acid dissociation [Pd(C3H2O4)(H2O)2] ⇌ [Pd(C3H2O4)(OH)(H2O)]⁻ + H⁺ in water, ligand, in any protonation state: malonate / ωB97M-V/SMD//B3LYP-D4 with 12 explicit outer waters plus a DLPNO-CCSD(T) correction found without them (remark: the same calculation in ωB97M-V/SMD missed its lab check; the method's mean absolute error on like measurements is 1.9 log units) / pKa (25 °C): 6.5
acid dissociation [Mg(C6H5O7)(H2O)3]⁻ ⇌ [Mg(C6H5O7)(OH)(H2O)2]²⁻ + H⁺ in aqueous solution, ligand, in any protonation state: citrate / PBE0-D3(BJ)/SMD//B3LYP-D4 with no outer waters and a literature proton hydration energy (remark: the same calculation in ωB97M-V/SMD missed its lab check; the method's mean absolute error on like measurements is 4.1 log units) / pKa (25 °C): 16.3
aqueous protolytic equilibrium [La(C2HO4)(H2O)7]²⁺ ⇄ [La(C2O4)(H2O)7]⁺ + H⁺, ligand, in any protonation state: oxalate / r2SCAN-D4/SMD//B3LYP-D4 with no outer waters and a literature proton hydration energy (remark: the same calculation in ωB97M-V/SMD missed its lab check; the method's mean absolute error on like measurements is 4.0 log units) / pKa (25 °C): 0.2
the aqueous equilibrium [Ru(NO3)2(H2O)4]⁺ ⇌ [Ru(NO3)2(OH)(H2O)3] + H⁺, ligand, in any protonation state: nitrate / ωB97M-V/SMD//B3LYP-D4 with 12 explicit outer waters (remark: this method missed its lab check; the method's mean absolute error on like measurements is 1.6 log units) / pKa (25 °C): 1.7 / ΔG° of reaction at 25 °C: 9.7 kJ mol⁻¹
the aqueous equilibrium [Ca(C2O4)(H2O)6] + H2O ⇌ [Ca(C2O4)(OH)(H2O)6]⁻ + H⁺, ligand, in any protonation state: oxalate / ωB97M-V/SMD//B3LYP-D4 with no outer waters and a literature proton hydration energy (remark: this method missed its lab check; the method's mean absolute error on like measurements is 4.1 log units) / pKa (25 °C): 19.7 / ΔG° of reaction at 25 °C: 112.3 kJ mol⁻¹
aqueous-phase reaction Zn(CH2N5)2(H2O)4 → Zn(CH2N5)2(OH)(H2O)⁻ + 2 H2O + H⁺, ligand, in any protonation state: 5-aminotetrazolate / LC-ωPBE-D3(BJ)/SMD//B3LYP-D4 with no outer waters and a literature proton hydration energy (remark: the same calculation in ωB97M-V/SMD missed its lab check; the method's mean absolute error on like measurements is 4.1 log units) / pKa (25 °C): 5.2
acid dissociation [Fe(C6H6O7)(H2O)3] ⇌ [Fe(C6H5O7)(H2O)3]⁻ + H⁺ in water, ligand, in any protonation state: citrate / PBE0-D3(BJ)/SMD//B3LYP-D4 with no outer waters and a literature proton hydration energy (remark: the same calculation in ωB97M-V/SMD missed its lab check; the method's mean absolute error on like measurements is 4.1 log units) / pKa (25 °C): 5.6
acid dissociation [TaOF2(OH)2(H2O)]⁻ ⇌ [TaOF2(OH)3]²⁻ + H⁺ in aqueous solution / DLPNO-CCSD(T)/CBS//B3LYP-D4 plus ωB97M-V/SMD solvation with no outer waters and a literature proton hydration energy (remark: the same calculation in ωB97M-V/SMD missed its lab check; the method's mean absolute error on like measurements is 4.4 log units) / pKa (25 °C): 13.2
loss of H⁺ from [Au(C3H4N2)(H2O)]⁺ to give [Au(C3H4N2)(OH)] in water, ligand, in any protonation state: pyrazole / ωB97M-V/C-PCM//B3LYP-D4 with no outer waters and a literature proton hydration energy (remark: the same calculation in ωB97M-V/SMD missed its lab check) / pKa (25 °C): 1.4
[Hg(C2HO4)(H2O)5]⁺(aq) ⇌ [Hg(C2O4)(H2O)3](aq) + 2 H2O + H⁺(aq), ligand, in any protonation state: oxalate / ωB97M-V/C-PCM//B3LYP-D4 with no outer waters and a literature proton hydration energy (remark: the same calculation in ωB97M-V/SMD missed its lab check) / pKa (25 °C): 0.0
the aqueous equilibrium [Au(C3H3O4)(OH)(H2O)2]⁺ ⇌ [Au(C3H2O4)(OH)(H2O)] + H2O + H⁺, ligand, in any protonation state: malonate / ωB97M-V/C-PCM//B3LYP-D4 with no outer waters and a literature proton hydration energy (remark: the same calculation in ωB97M-V/SMD missed its lab check) / pKa (25 °C): -10.6
acid ionization of [TeF(OH)3(H2O)] to [TeOF(OH)2]⁻ and H⁺ with loss of H2O in aqueous solution / ωB97M-V/C-PCM//B3LYP-D4 with no outer waters and a literature proton hydration energy (remark: the same calculation in ωB97M-V/SMD missed its lab check) / pKa (25 °C): 6.1
aqueous protolytic equilibrium [Ce(C4H5O6)(H2O)6]²⁺ ⇄ [Ce(C4H4O6)(H2O)6]⁺ + H⁺, ligand, in any protonation state: L-tartrate / ωB97M-V/C-PCM//B3LYP-D4 with no outer waters and a literature proton hydration energy (remark: the same calculation in ωB97M-V/SMD missed its lab check) / pKa (25 °C): -5.7
loss of H⁺ from [VO(C6H7O7)(OH)(H2O)]⁺ to give [VO(C6H6O7)(OH)(H2O)] in water, ligand, in any protonation state: citrate / ωB97M-V/SMD//B3LYP-D4 with no outer waters and a literature proton hydration energy (remark: this method missed its lab check; the method's mean absolute error on like measurements is 4.1 log units) / pKa (25 °C): -7.3 / ΔG° of reaction at 25 °C: -41.6 kJ mol⁻¹
acid ionization of [TeCl(OH)3(H2O)2] to [TeOCl(OH)2(H2O)]⁻ and H⁺ with loss of H2O in aqueous solution / PBE0-D3(BJ)/SMD//B3LYP-D4 with 12 explicit outer waters (remark: the same calculation in ωB97M-V/SMD missed its lab check; the method's mean absolute error on like measurements is 2.2 log units) / pKa (25 °C): 4.3
acid dissociation [Au(NO3)(H2O)] ⇌ [Au(NO3)(OH)]⁻ + H⁺ in water, ligand, in any protonation state: nitrate / PBE0-D3(BJ)/SMD//B3LYP-D4 with no outer waters and a literature proton hydration energy (remark: the same calculation in ωB97M-V/SMD missed its lab check; the method's mean absolute error on like measurements is 4.1 log units) / pKa (25 °C): 4.3
loss of H⁺ from [Ca(HSO4)(H2O)7]⁺ to give [Ca(SO4)(H2O)7] in water, ligand, in any protonation state: sulfate / LC-ωPBE-D3(BJ)/SMD//B3LYP-D4 with no outer waters and a literature proton hydration energy (remark: the same calculation in ωB97M-V/SMD missed its lab check; the method's mean absolute error on like measurements is 4.1 log units) / pKa (25 °C): 3.0
acid dissociation [Pb(C3H2O4)(H2O)3] ⇌ [Pb(C3H2O4)(OH)(H2O)2]⁻ + H⁺ in water, ligand, in any protonation state: malonate / ωB97M-V/C-PCM//B3LYP-D4 with no outer waters and a literature proton hydration energy (remark: the same calculation in ωB97M-V/SMD missed its lab check) / pKa (25 °C): 7.2
the aqueous equilibrium C4H6O5 ⇌ C4H5O5⁻ + H⁺, ligand, in any protonation state: L-malate / r2SCAN-D4/SMD//B3LYP-D4 with 12 explicit outer waters (remark: the method's mean absolute error on like measurements is 2.0 log units) / pKa (25 °C): 4.8
acid dissociation [Cr(C2H5O7P2)(H2O)4] ⇌ [Cr(C2H4O7P2)(H2O)4]⁻ + H⁺ in water, ligand, in any protonation state: 1-hydroxyethane-1,1-diphosphonate / r2SCAN-D4/SMD//B3LYP-D4 with 12 explicit outer waters (remark: the same calculation in ωB97M-V/SMD missed its lab check; the method's mean absolute error on like measurements is 2.6 log units) / pKa (25 °C): -0.7
aqueous protolysis reaction [Ce(C2H5NO2)(OH)(H2O)5]³⁺ ⇄ [CeO(C2H5NO2)(H2O)5]²⁺ + H⁺, ligand, in any protonation state: glycinate / PBE0-D3(BJ)/SMD//B3LYP-D4 with 12 explicit outer waters (remark: the same calculation in ωB97M-V/SMD missed its lab check; the method's mean absolute error on like measurements is 2.2 log units; a species may have a lower form) / pKa (25 °C): -2.5
the aqueous equilibrium [Au(SO4)(H2O)3]⁺ ⇌ [Au(SO4)(OH)(H2O)2] + H⁺, ligand, in any protonation state: sulfate / r2SCAN-D4/SMD//B3LYP-D4 with 12 explicit outer waters (remark: the same calculation in ωB97M-V/SMD missed its lab check; the method's mean absolute error on like measurements is 2.6 log units) / pKa (25 °C): -2.2
loss of H⁺ from [Bi(C6H4O2)(H2O)3]⁺ to give [Bi(C6H4O2)(OH)(H2O)2] in water, ligand, in any protonation state: catecholate / r2SCAN-D4/SMD//B3LYP-D4 with 12 explicit outer waters (remark: the same calculation in ωB97M-V/SMD missed its lab check; the method's mean absolute error on like measurements is 2.6 log units) / pKa (25 °C): 2.2
the aqueous equilibrium [Bi(C2O4)(H2O)6]⁺ ⇌ [Bi(C2O4)(OH)(H2O)3] + 2 H2O + H⁺, ligand, in any protonation state: oxalate / ωB97M-V/C-PCM//B3LYP-D4 with no outer waters and a literature proton hydration energy (remark: the same calculation in ωB97M-V/SMD missed its lab check) / pKa (25 °C): -3.1